a-SiO<sub>2</sub> terminated by OH at an areal density of 4.1 nm⁻², band of the antisymmetric Si-O stretch of OH bonded to Si (mixed with the bend of OH bonded to Si; one mode per cell) at the reacting site before the step O-H* + (O)2Hf(C5H5)(NMe2)* → (O)3Hf(C5H5)* + HNMe2 (earlier: HfCp(NMe2)3 binds at O-H and loses NMe2 as HNMe2, then the grafted group loses NMe2 as HNMe2 to another O-H), computational cell 1.5 nm² in area by rev-vdW-DF2 (remark: not checked against measurements; one small patch, and a learned potential made the glass) -> infrared band strength per cell for out-of-plane polarisation 8.0 km/mol
amorphous InGaZnO4 of low density (5.24 g/cm³), O atom (bonded to 1 In, 1 Ga and 2 Zn; to 1 Ga and 2 Zn without the defect; 3.26 Å from the defect) at interstitial H (charge +1; as a hydroxyl; nearest metals Zn at 2.4 Å, Zn at 2.4 Å, Zn at 2.7 Å, In at 2.8 Å and Ga at 2.9 Å) by DFT-r2SCAN (remark: such values missed their lab check; a learned potential made the glass; includes a lasting rearrangement of the glass) -> C_Q(¹⁷O) 1.62 MHz, electric-field-gradient (EFG) asymmetry η 0.40
reaction Ru(cyclo[C(CH2CH2)CHCHCHCH])(EtCp)* → Ru(EtCp)* + cyclo[C(CH2CH2)CHCHCHCH]* on Al/Ru-terminated RuAl(110) by r²SCAN+rVV10//rev-vdW-DF2 (remark: this method puts whole depositions too far uphill; an adsorbate's ring lies on the surface, and has nearly left its metal; the slab's lower magnetic state isn't used) -> reaction energy relative to isolated adsorbed species, without coadsorbate interactions -0.70 eV
hexagonal La2O3 (P-3m1), Sn on La's site, charge -2, spin 1/2, about C1 symmetry, nucleus: O with 4 La at 2.34 to 2.58 Å, 3.46 Å from the atom with the most spin by DD-PBE0 on HSE06 geometries (remark: this charge is never the stable one) -> ¹⁷O A<sub>iso</sub> -11.0 MHz, anisotropic ¹⁷O hyperfine coupling constant b (A∥ = a + 2b) -4.40 MHz, ¹⁷O quadrupolar coupling constant C<sub>Q</sub> -1.13 MHz, local spin population from Voronoi analysis 0.057 electrons
V_Si near the SiO<sub>2</sub>/4H-SiC(11-20) interface, 0.7 Å into the 4H-SiC from interface 1, at a site bonded to 3 C + 1 O, Fermi level at the VBM of 4H-SiC, against Si by DFT-r2SCAN (remark: one site in one model; the defect moves or rebonds away from this site; includes a wider rearrangement of the stack; not checked against measurements) -> E<sub>f</sub> (q = +2) 2.20 eV, E<sub>f</sub> (q = +1) 3.25 eV, E<sub>f</sub> (q = 0) 5.60 eV
amorphous In-Ga-Zn-O (In:Ga:Zn = 1:4:1), Ga atom (bonded to 4 O at 1.83 to 1.87 Å), quenched sample no. 4, free of defects by HSE06 on r²SCAN geometries (remark: such values missed their lab check; a learned potential made the glass) -> ⁷¹Ga quadrupole coupling constant (C_Q) -10.6 MHz
Ti<sub>2</sub>CN (I4<sub>1</sub>/amd), substitutional La on the Ti site (La<sub>Ti</sub>), atomically ordered alloy by DFT-r2SCAN -> La Bader charge 1.51 e, μ(La) 0 Bohr magnetons, trace of the relaxation volume tensor 18.3 Å3, nearest La–N separation 2.31 Å, nearest La–C separation 2.34 Å
Al8SbAs7 (F-43m), interstitial Na, an ordered alloy, with the pure elements as reservoirs by rev-vdW-DF2 with HSE06 band edges (remark: a lower state may be missing; not checked against measurements) -> E<sub>form</sub> (E<sub>F</sub> at midgap) 0.69 eV, lowest-formation-energy charge state at midgap 1 e
the reaction HCO* → CO* + H* on Si-terminated ZrSi2(021) (axes c < a < b) by optB88-vdW//rev-vdW-DF2 (remark: not checked against measurements) -> reaction energy relative to isolated adsorbed species, without coadsorbate interactions -0.10 eV
gaseous Rh(Me-amd)(NH2)2(CO)2, Me-amd: N,N'-dimethylacetamidinate by ωB97X-D3(BJ) -> μ 1.52 D
reaction CH3OH* → CH3* + OH* on Rh(211) precovered with 1.7 (MeCp) per nm², slab area 1.78 × 10⁻¹⁴ cm² per cell by harmonic transition-state theory on RPBE//rev-vdW-DF2 (remark: the layer has a lower arrangement that the search missed; a lower path, on which other bonds change too, may exist) -> decadic logarithm of the forward rate coefficient in s⁻¹ at 200 °C -5.3, decadic logarithm of the forward rate coefficient in s⁻¹ at 300 °C -2.2, decadic logarithm of the forward rate coefficient in s⁻¹ at 400 °C 0.0, common logarithm of the rate constant of the back reaction in s⁻¹ per site, at 300 °C and unit coverages -12.1, common logarithm of the reaction probability per surface collision from the gas phase at 300 °C, layer blocking not included -17.5
Si-Si bond oxidation of SiF<sub>3</sub>-Si(GeH<sub>3</sub>)<sub>3</sub> (SiGe cluster model) by HO<sub>2</sub>⁻ in aqueous solution, with 3 more explicit water molecules and 1 mol dm⁻³ etchant, oxidation in more than one step, not the most favourable route found by ωB97M-V/C-PCM//B3LYP-D4 (remark: this method missed its lab check; rough, as a constrained structure stands in for a saddle) -> activation free energy at 25 °C (largest rise from the reactants or any earlier minimum) 59.8 kJ/mol